WC predicts that the (010) surface plane of CoCu3 in C2/m (7.4 Å thick) has an electronic DOS in a window of about ±0.2 eV centered on the Fermi energy of 0.925 states/eV per atom, a spin polarization near the Fermi level of -61.27 % and a maximum spin magnetic moment on a single atom of 1.815 Bohr magnetons.

GGA-PBEsol gives FeNi6 in I4/mmm a lattice constant a of 2.453 Å and a lattice parameter c of 24.40 Å.

PET-MAD-S 1.6 (machine-learned potential) gives FrLiMgTe2 in I-4m2 (remark: without LO-TO splitting) a maximum zone-center phonon frequency (no LO-TO splitting) of 308 1/cm.

vdW-DF3-opt2 gives the Bi_{W} defect in hP12-WB2 (1 in every 16 substituted) an electronic DOS in a window of about ±0.4 eV centered on the Fermi energy of 0.285 states/eV per atom.